* tetragonal CsFeI4 in No. 88: r²SCAN+U+rVV10 ΔHf -0.77 eV/atom
* orthorhombic CuMgSe2Tl in No. 66: GGA-PBEsol net spin moment 0.00 μB per atom
* monoclinic InO7P2Rb in No. 14: r²SCAN volumetric mass density 3.82 g/cm^3, formation energy ΔEcp relative to the most competing phases -48 meV/atom, cohesive energy 5.10 eV/atom
* tetragonal Ga2GeRe in No. 102: GGA-PBE volumetric mass density 8.84 g/cm^3, formation energy ΔEcp relative to the most competing phases -15 meV/atom, cohesive energy 4.29 eV/atom, density of states at the Fermi level 0.01 per eV per atom
* tetragonal F2Hg in No. 141: GGA-PBE calculated band-gap energy 2.35 eV
* BeH2B2O5 in P21: GGA-PBE net spin moment 0.00 μB per atom
* tetragonal AlAs2AuCs2 in No. 84: r²SCAN V/N 33.0 Å^3/atom
* tetragonal MnNi2Pt in No. 123: PBE with spin-orbit coupling in second variation magnetocrystalline anisotropy constant K (PBE) 7.75 MJ/m³, magnetocrystalline anisotropy energy per magnetic atom (PBE) 0.810 meV, μ_orb(PBE) of the highest-moment atom 0.062 Bohr magnetons
* CdAlBO4 in I-4: r²SCAN ΔHf -2.49 eV/atom
* Cr3(BO3)2 in C2/m: r²SCAN+U volumetric mass density 3.37 g/cm^3, formation energy ΔEcp relative to the most competing phases 152 meV/atom
* hexagonal AlO4RbSi in No. 173: r²SCAN+rVV10 ΔHf -3.06 eV/atom
* trigonal AsKNi2Sn in No. 156: r²SCAN volumetric mass density 5.19 g/cm^3, cohesive energy 3.44 eV/atom, density of states at the Fermi level 0.364 per eV per atom
* monoclinic P2S6Zn2 in No. 12: GGA-PBEsol volumetric mass density 3.19 g/cm^3; vs lab value: density 3.24 g/cm³ (monoclinic, calculated from lattice parameters, X-ray)
* cubic Be4Ni3Rh in No. 229: GGA-PBE volumetric mass density 6.95 g/cm^3, formation energy ΔEcp relative to the most competing phases -10 meV/atom, cohesive energy 4.90 eV/atom, density of states at the Fermi level 0.18 per eV per atom
* AgSrSeF in P4/nmm: r²SCAN volumetric mass density 6.04 g/cm^3, formation energy ΔEcp relative to the most competing phases -30 meV/atom, cohesive energy 4.28 eV/atom
* tetragonal Ga2MgSe4 in No. 82: GGA-PBE V/N 26.4 Å^3/atom